According to r2SCAN+U+rVV10, trigonal RbNaMnCl₆ (P312, trigonal) has a m*_DOS (electrons) of 9.5 m₀, an electron effective density of states (Nc) at room temperature of 7.3e+20 per cm³, an energy difference from the first conduction band to the next with the same spin of 0.01 eV, an exchange splitting between the conduction band minima of the two spin channels of 1.73 eV, an effective mass (holes) of 27 m₀ and a hole DOS mass m_dh of 24 m₀.
At the r2SCAN+rVV10 level, trigonal InSBr (P3m1, trigonal) shows a m*_DOS (electrons) of 0.60 m₀, an electron effective density of states (Nc) at room temperature of 1.2e+19 per cm³, an E_CB2 − E_CB1 of 2.20 eV, an effective mass (holes) of 1.2 m₀, a hole DOS mass m_dh of 4.0 m₀ and a N_v at room temperature of 2e+20 per cm³.
At the DFT (r2SCAN) level, monoclinic BaBe(PO₄)F (Cc, monoclinic) shows a m*_DOS (electrons) of 0.49 m₀, an electron effective density of states (Nc) at room temperature of 8.7e+18 per cm³, an E_CB2 − E_CB1 of 0.62 eV, an effective mass (holes) of 11 m₀, a hole DOS mass m_dh of 21 m₀ and a N_v at room temperature of 2.4e+21 per cm³.
At the DFT (r2SCAN) level, type-II clathrate Ge (Fd-3m) shows a m*_DOS (electrons) of 0.48 m₀, an electron effective density of states (Nc) at room temperature of 8.4e+18 per cm³, an E_CB2 − E_CB1 of 0.80 eV, an effective mass (holes) of 0.49 m₀, a hole DOS mass m_dh of 1.6 m₀ and a N_v at room temperature of 5.1e+19 per cm³. Experimentally, Ge (diamond, Fd-3m) has a hole mass of 0.37 m_e (300 K).
According to DFT (r2SCAN), triclinic Pr₅C₂Cl₉ (P1̄, triclinic) has a m*_DOS (electrons) of 1.6 m₀, an electron effective density of states (Nc) at room temperature of 5e+19 per cm³, an E_CB2 − E_CB1 of 0.23 eV, an effective mass (holes) of 7.2 m₀, a hole DOS mass m_dh of 8.7 m₀ and a N_v at room temperature of 6.4e+20 per cm³.
According to DFT (r2SCAN), Y2MnN3 (Immm) has a m*_DOS (electrons) of 2.3 m₀, an electron effective density of states (Nc) at room temperature of 8.5e+19 per cm³, an energy difference from the first conduction band to the next with the same spin of 1.37 eV, an effective mass (holes) of 0.82 m₀, a hole DOS mass m_dh of 0.84 m₀ and a N_v at room temperature of 1.9e+19 per cm³.
According to r2SCAN+rVV10, tetragonal CsAuO (I4/mmm, tetragonal) has a m*_DOS (electrons) of 0.37 m₀, an electron effective density of states (Nc) at room temperature of 5.7e+18 per cm³, an E_CB2 − E_CB1 of 0.68 eV, an effective mass (holes) of 6.2 m₀, a hole DOS mass m_dh of 12 m₀ and a N_v at room temperature of 1e+21 per cm³.
According to r2SCAN+U, trigonal NaAc₃Mn₂O₉ (P3̄m1, trigonal) has a m*_DOS (electrons) of 1.8 m₀, an electron effective density of states (Nc) at room temperature of 6.2e+19 per cm³, an energy difference from the first conduction band to the next with the same spin of 0.52 eV, an effective mass (holes) of 3.8 m₀, a hole DOS mass m_dh of 5.8 m₀ and a N_v at room temperature of 3.5e+20 per cm³.
At the r2SCAN+U level, monoclinic NaNi(SO₄)F (C2/c, monoclinic) shows a m*_DOS (electrons) of 36 m₀, an electron effective density of states (Nc) at room temperature of 5.5e+21 per cm³, an energy difference from the first conduction band to the next with the same spin of 0.00 eV, an effective mass (holes) of 5.4 m₀, a hole DOS mass m_dh of 11 m₀ and a N_v at room temperature of 9.7e+20 per cm³.
According to r2SCAN+rVV10, Rb2MnGeS4 (Fddd) has a m*_DOS (electrons) of 0.71 m₀, an electron effective density of states (Nc) at room temperature of 1.5e+19 per cm³, an energy difference from the first conduction band to the next with the same spin of 0.08 eV, an effective mass (holes) of 21 m₀, a hole DOS mass m_dh of 10 m₀ and a N_v at room temperature of 8.1e+20 per cm³.
According to DFT (r2SCAN), β-SrCN₂ (R3̄m, rhombohedral) has a m*_DOS (electrons) of 0.59 m₀, an electron effective density of states (Nc) at room temperature of 1.1e+19 per cm³, an E_CB2 − E_CB1 of 3.09 eV, an effective mass (holes) of 1.2 m₀, a hole DOS mass m_dh of 2.3 m₀ and a N_v at room temperature of 8.8e+19 per cm³.
At the r2SCAN+rVV10 level, Ca4SiBr4 (C2/m) shows a m*_DOS (electrons) of 0.82 m₀, an electron effective density of states (Nc) at room temperature of 1.9e+19 per cm³, an E_CB2 − E_CB1 of 0.71 eV, an effective mass (holes) of 0.78 m₀, a hole DOS mass m_dh of 2.0 m₀ and a N_v at room temperature of 7.3e+19 per cm³.
At the r2SCAN+rVV10 level, triclinic BaYMnSe₄ (P1̄, triclinic) shows a m*_DOS (electrons) of 2.2 m₀, an electron effective density of states (Nc) at room temperature of 8.4e+19 per cm³, an energy difference from the first conduction band to the next with the same spin of 0.00 eV, an effective mass (holes) of 0.61 m₀, a hole DOS mass m_dh of 3.4 m₀ and a N_v at room temperature of 1.6e+20 per cm³.
According to r2SCAN+U, monoclinic Li₂CrCl₄ (C2/m, monoclinic) has a m*_DOS (electrons) of 4.7 m₀, an electron effective density of states (Nc) at room temperature of 2.6e+20 per cm³, an energy difference from the first conduction band to the next with the same spin of 2.06 eV, an effective mass (holes) of 7.2 m₀, a hole DOS mass m_dh of 6.6 m₀ and a N_v at room temperature of 4.3e+20 per cm³.
At the DFT (r2SCAN) level, Cu3MnSe2S2 (Cmm2) shows a m*_DOS (electrons) of 6.6 m₀, an electron effective density of states (Nc) at room temperature of 4.3e+20 per cm³, an energy difference from the first conduction band to the next with the same spin of 0.00 eV, an effective mass (holes) of 0.78 m₀, a hole DOS mass m_dh of 1.3 m₀ and a N_v at room temperature of 3.9e+19 per cm³.
According to r2SCAN+rVV10, triclinic C₁₄H₁₅Cl₂N₃Zn (P1̄, triclinic) has a m*_DOS (electrons) of 5.4 m₀, an electron effective density of states (Nc) at room temperature of 3.2e+20 per cm³, an E_CB2 − E_CB1 of 0.16 eV, an effective mass (holes) of 4.0 m₀, a hole DOS mass m_dh of 4.2 m₀ and a N_v at room temperature of 2.1e+20 per cm³.
According to DFT (r2SCAN), Ba7Cl2F12 (P-6) has a m*_DOS (electrons) of 0.68 m₀, an electron effective density of states (Nc) at room temperature of 1.4e+19 per cm³, an E_CB2 − E_CB1 of 0.69 eV, an effective mass (holes) of 8.4 m₀, a hole DOS mass m_dh of 8.6 m₀ and a N_v at room temperature of 6.3e+20 per cm³.
According to DFT (r2SCAN), orthorhombic Sb₂O₅ (Pbam, orthorhombic) has a m*_DOS (electrons) of 0.16 m₀, an electron effective density of states (Nc) at room temperature of 1.7e+18 per cm³, an E_CB2 − E_CB1 of 2.95 eV, an effective mass (holes) of 1.4 m₀, a hole DOS mass m_dh of 1.7 m₀ and a N_v at room temperature of 5.6e+19 per cm³.
According to DFT (r2SCAN), orthorhombic Cu₂ZnSiTe₂S₂ (Fmm2, orthorhombic) has a m*_DOS (electrons) of 0.33 m₀, an electron effective density of states (Nc) at room temperature of 4.7e+18 per cm³, an E_CB2 − E_CB1 of 1.57 eV, an effective mass (holes) of 0.51 m₀, a hole DOS mass m_dh of 0.88 m₀ and a N_v at room temperature of 2.1e+19 per cm³.
At the r2SCAN+U level, rhombohedral Mg₂NbMoO₆ (R3, rhombohedral) shows a m*_DOS (electrons) of 20 m₀, an electron effective density of states (Nc) at room temperature of 2.2e+21 per cm³, an energy difference from the first conduction band to the next with the same spin of 0.02 eV, an effective mass (holes) of 16 m₀, a hole DOS mass m_dh of 22 m₀ and a N_v at room temperature of 2.6e+21 per cm³.
At the DFT (r2SCAN) level, Nowotny–Juza LiZnN shows a m*_DOS (electrons) of 0.15 m₀, an electron effective density of states (Nc) at room temperature of 1.4e+18 per cm³, an effective mass (holes) of 0.87 m₀, a hole DOS mass m_dh of 2.6 m₀, a N_v at room temperature of 1.1e+20 per cm³ and an E(VB) − E(VB−1) of 0.00 eV.
According to r2SCAN+U, K2CoO3 (Cmcm) has a m*_DOS (electrons) of 9.2 m₀, an electron effective density of states (Nc) at room temperature of 7e+20 per cm³, an energy difference from the first conduction band to the next with the same spin of 0.94 eV, an effective mass (holes) of 7.3 m₀, a hole DOS mass m_dh of 11 m₀ and a N_v at room temperature of 9.4e+20 per cm³.
According to DFT (r2SCAN), rhombohedral Rb₃GeF₇ (R3̄m, rhombohedral) has a m*_DOS (electrons) of 0.58 m₀, an electron effective density of states (Nc) at room temperature of 1.1e+19 per cm³, an E_CB2 − E_CB1 of 1.79 eV, an effective mass (holes) of 7.8 m₀, a hole DOS mass m_dh of 19 m₀ and a N_v at room temperature of 2.1e+21 per cm³.
At the DFT (r2SCAN) level, orthorhombic Y₂Ti₂O₇ (Cmc2₁, orthorhombic) shows a m*_DOS (electrons) of 7.7 m₀, an electron effective density of states (Nc) at room temperature of 5.4e+20 per cm³, an E_CB2 − E_CB1 of 0.00 eV, an effective mass (holes) of 5.9 m₀, a hole DOS mass m_dh of 11 m₀ and a N_v at room temperature of 9.5e+20 per cm³.
According to DFT (r2SCAN), trigonal Mg₂SnF₆ (P3̄1m, trigonal) has a m*_DOS (electrons) of 0.84 m₀, an electron effective density of states (Nc) at room temperature of 1.9e+19 per cm³, an E_CB2 − E_CB1 of 0.97 eV, an effective mass (holes) of 1.4 m₀, a hole DOS mass m_dh of 2.2 m₀ and a N_v at room temperature of 8.1e+19 per cm³.
At the DFT (r2SCAN) level, Na(H3PO4)(H2PO4) (P21/c) shows a m*_DOS (electrons) of 0.55 m₀, an electron effective density of states (Nc) at room temperature of 1e+19 per cm³, an E_CB2 − E_CB1 of 1.29 eV, an effective mass (holes) of 21 m₀, a hole DOS mass m_dh of 11 m₀ and a N_v at room temperature of 9.7e+20 per cm³.
According to DFT (r2SCAN), monoclinic Tl₂U₂O₇ (C2/m, monoclinic) has a m*_DOS (electrons) of 6.8 m₀, an electron effective density of states (Nc) at room temperature of 4.4e+20 per cm³, an E_CB2 − E_CB1 of 0.00 eV, an effective mass (holes) of 1.9 m₀, a hole DOS mass m_dh of 1.8 m₀ and a N_v at room temperature of 6e+19 per cm³.
According to r2SCAN+rVV10, orthorhombic K₂AgZnCl₅ (Cmc2₁, orthorhombic) has a m*_DOS (electrons) of 0.48 m₀, an electron effective density of states (Nc) at room temperature of 8.4e+18 per cm³, an E_CB2 − E_CB1 of 0.57 eV, an effective mass (holes) of 4.2 m₀, a hole DOS mass m_dh of 6.6 m₀ and a N_v at room temperature of 4.2e+20 per cm³.
At the DFT (r2SCAN) level, monoclinic V₂Te₂O₉ (P2₁/c, monoclinic) shows a m*_DOS (electrons) of 6.8 m₀, an electron effective density of states (Nc) at room temperature of 4.5e+20 per cm³, an E_CB2 − E_CB1 of 0.00 eV, an effective mass (holes) of 1.9 m₀, a hole DOS mass m_dh of 2.8 m₀ and a N_v at room temperature of 1.2e+20 per cm³.
At the DFT (r2SCAN) level, tetragonal RbNa₂CuO₂ (I4mm, tetragonal) shows a m*_DOS (electrons) of 0.70 m₀, an electron effective density of states (Nc) at room temperature of 1.5e+19 per cm³, an E_CB2 − E_CB1 of 2.17 eV, an effective mass (holes) of 3.8 m₀, a hole DOS mass m_dh of 12 m₀ and a N_v at room temperature of 1.1e+21 per cm³.
According to DFT (r2SCAN), trigonal Hg₂ZnS₃ (P3m1, trigonal) has a m*_DOS (electrons) of 0.067 m₀, an electron effective density of states (Nc) at room temperature of 4.3e+17 per cm³, an E_CB2 − E_CB1 of 1.98 eV, an effective mass (holes) of 0.73 m₀, a hole DOS mass m_dh of 1.6 m₀ and a N_v at room temperature of 5.1e+19 per cm³.
According to r2SCAN+rVV10, monoclinic C₁₃H₁₉NO₅ (P2₁, monoclinic) has a m*_DOS (electrons) of 6.6 m₀, an electron effective density of states (Nc) at room temperature of 4.2e+20 per cm³, an E_CB2 − E_CB1 of 0.02 eV, an effective mass (holes) of 11 m₀, a hole DOS mass m_dh of 9.6 m₀ and a N_v at room temperature of 7.5e+20 per cm³.